First-principles data

| formula | theory | remark | result |
|---|---|---|---|
| free-standing monolayer 2H-WS₂ with V replacing W beside a missing S atom | HSE06 | a hybrid suits the metal reservoir poorly; not checked against measurements | formation energy when neutral (from bcc V, bcc W and α-S) 2.89 eV |
| H on Se's site in free-standing monolayer 2H-MoSe2 | rev-vdW-DF2 | a lower bound, as the guest's own compounds aren't counted; not checked against measurements | formation energy when neutral (Mo-rich, with H from H2 gas) 1.42 eV; formation energy when neutral (Se-rich, with H from H2 gas) 2.34 eV |
| Mo-site W in free-standing 2H-MoTe₂ single layer | r²SCAN+rVV10 | a lower bound, as the guest's own compounds aren't counted; not checked against measurements | formation energy when neutral (Mo-rich, with W from bcc W) 0.66 eV; formation energy when neutral (Te-rich, with W from bcc W) 0.00 eV |
| free-standing 2H-WSe₂ monolayer with an adsorbed Sn atom | rev-vdW-DF2 | not checked against measurements | formation energy when neutral (from α-Sn) 2.31 eV |
| Hf on S's site in free-standing monolayer 2H-MoS2 | rev-vdW-DF2 | not checked against measurements | formation energy when neutral (from hcp Hf and α-S) 2.71 eV |
| substitutional Nb on the B site (Nb_B) in freestanding monolayer h-BN | HSE06 | depends on the cell's size; a lower bound, as the guest's own compounds aren't counted; not checked against measurements | formation energy when neutral (B-rich, with Nb from bcc Nb) 5.95 eV; formation energy when neutral (N-rich, with Nb from bcc Nb) 3.28 eV |
| Re on Pt's site in free-standing monolayer 1T-PtSe2 | HSE06 | a hybrid suits the metal reservoir poorly; not checked against measurements | formation energy when neutral (from hcp Re and fcc Pt) 1.34 eV |
| an adatom of Pd on free-standing monolayer 1T-SnS2 | r²SCAN+rVV10 | not checked against measurements | formation energy when neutral (from fcc Pd) 0.80 eV |